First-principles data

1. Ag5 Au1 Te3 in #15: r2SCAN meta-GGA number of electrons in occupied 5p states per Te atom 4.7, centre of gravity of the occupied Te 5p states with respect to the Fermi energy -3.55 eV